First-principles data

Ca₂ZrIr₃ (P6₃/mmc), 193Ir Mössbauer effect; DFT-r2SCAN; QS(Ir): 4.92 mm/s; Ir-site Vzz: 31.6 ×10²¹ V/m²; (Vxx − Vyy)/Vzz at the Ir site: 0.24
La4Ir2Br (R-3m), 193Ir Mössbauer spectrum; r2SCAN+rVV10; QS(Ir): -1.66 mm/s; Ir-site Vzz: -10.8 ×10²¹ V/m²; (Vxx − Vyy)/Vzz at the Ir site: 0.00
Sc2IrGa (P4/mmm), 193Ir Mössbauer spectrum; DFT-r2SCAN; QS(Ir): -0.80 mm/s; Ir-site Vzz: -5.18 ×10²¹ V/m²; (Vxx − Vyy)/Vzz at the Ir site: 0.00
Ca₃PdAu (P2₁/c), 197Au Mössbauer effect; DFT-r2SCAN; QS(Au): -1.18 mm/s; Au-site Vzz: -11.0 ×10²¹ V/m²; (Vxx − Vyy)/Vzz at the Au site: 0.30
CoIr₂Pd (R3̄m), 193Ir Mössbauer effect; DFT-r2SCAN; QS(Ir): 0.63 mm/s; Ir-site Vzz: 4.11 ×10²¹ V/m²; (Vxx − Vyy)/Vzz at the Ir site: 0.00
Ca₂Au₂Ga (Immm), 197Au Mössbauer effect; DFT-r2SCAN; QS(Au): 2.84 mm/s; Au-site Vzz: 26.4 ×10²¹ V/m²; (Vxx − Vyy)/Vzz at the Au site: 0.28
Ca2Au2Sn (Immm), 197Au Mössbauer spectrum; DFT-r2SCAN; QS(Au): 3.83 mm/s; Au-site Vzz: 36.0 ×10²¹ V/m²; (Vxx − Vyy)/Vzz at the Au site: 0.17
Ba₆Pd₂AgAu (R3), 197Au Mössbauer effect; DFT-r2SCAN; QS(Au): -0.28 mm/s; Au-site Vzz: -2.65 ×10²¹ V/m²; (Vxx − Vyy)/Vzz at the Au site: 0.00
Nb₄AuAl (Cmmm), 197Au Mössbauer effect; DFT-r2SCAN; QS(Au): 3.06 mm/s; Au-site Vzz: 27.1 ×10²¹ V/m²; (Vxx − Vyy)/Vzz at the Au site: 0.63
Y₂Ni₄IrGa₃ (P4̄m2), 193Ir Mössbauer effect; DFT-r2SCAN; QS(Ir): -1.63 mm/s; Ir-site Vzz: -10.6 ×10²¹ V/m²; (Vxx − Vyy)/Vzz at the Ir site: 0.00
TiIrGa₂ (Cmcm), 193Ir Mössbauer effect; DFT-r2SCAN; QS(Ir): 2.28 mm/s; Ir-site Vzz: 14.5 ×10²¹ V/m²; (Vxx − Vyy)/Vzz at the Ir site: 0.37
Mg₂IrZn (Cmcm), 193Ir Mössbauer effect; DFT-r2SCAN; QS(Ir): -1.58 mm/s; Ir-site Vzz: -9.55 ×10²¹ V/m²; (Vxx − Vyy)/Vzz at the Ir site: 0.68
Mg₄IrPt₃ (P4/mmm), 193Ir Mössbauer effect; DFT-r2SCAN; QS(Ir): 0.21 mm/s; Ir-site Vzz: 1.36 ×10²¹ V/m²; (Vxx − Vyy)/Vzz at the Ir site: 0.00
YbAu₃Ga₇ (R3̄c), 197Au Mössbauer effect; DFT-r2SCAN; QS(Au): -0.83 mm/s; Au-site Vzz: -7.82 ×10²¹ V/m²; (Vxx − Vyy)/Vzz at the Au site: 0.19
Sr₆NiIr (C2/m), 193Ir Mössbauer effect; r2SCAN+rVV10; QS(Ir): 0.13 mm/s; Ir-site Vzz: 0.85 ×10²¹ V/m²; (Vxx − Vyy)/Vzz at the Ir site: 0.02
La₄CoAu (C2/c), 197Au Mössbauer effect; DFT-r2SCAN; QS(Au): 0.52 mm/s; Au-site Vzz: 4.39 ×10²¹ V/m²; (Vxx − Vyy)/Vzz at the Au site: 0.84
CaAuIn (P6₃/mmc), 197Au Mössbauer effect; DFT-r2SCAN; QS(Au): 3.50 mm/s; Au-site Vzz: 33.0 ×10²¹ V/m²; (Vxx − Vyy)/Vzz at the Au site: 0.00
Sr₂IrAuN (P4/mmm), 197Au Mössbauer effect; DFT-r2SCAN; QS(Au): -0.63 mm/s; Au-site Vzz: -5.90 ×10²¹ V/m²; (Vxx − Vyy)/Vzz at the Au site: 0.00
Y₂Fe₂RhIr₂B₄ (Fmmm), 193Ir Mössbauer effect; DFT-r2SCAN; QS(Ir): 4.15 mm/s; Ir-site Vzz: 24.0 ×10²¹ V/m²; (Vxx − Vyy)/Vzz at the Ir site: 0.88
Ba₃AuZn₃ (C2/m), 197Au Mössbauer effect; DFT-r2SCAN; QS(Au): 2.05 mm/s; Au-site Vzz: 18.0 ×10²¹ V/m²; (Vxx − Vyy)/Vzz at the Au site: 0.66
Cs3KAu2O (Immm), 197Au Mössbauer spectrum; DFT-r2SCAN; QS(Au): -0.24 mm/s; Au-site Vzz: -2.12 ×10²¹ V/m²; (Vxx − Vyy)/Vzz at the Au site: 0.67
TlAuBr₃ (Cmc2₁), 197Au Mössbauer effect; r2SCAN+rVV10; QS(Au): -2.27 mm/s; Au-site Vzz: -21.4 ×10²¹ V/m²; (Vxx − Vyy)/Vzz at the Au site: 0.01
IrTe₆Cl₃ (R3̄c), 193Ir Mössbauer effect; r2SCAN+rVV10; QS(Ir): -0.56 mm/s; Ir-site Vzz: -3.63 ×10²¹ V/m²; (Vxx − Vyy)/Vzz at the Ir site: 0.00
TiMoAuAl (Pmmm), 197Au Mössbauer spectrum; DFT-r2SCAN; QS(Au): 3.29 mm/s; Au-site Vzz: 27.9 ×10²¹ V/m²; (Vxx − Vyy)/Vzz at the Au site: 0.85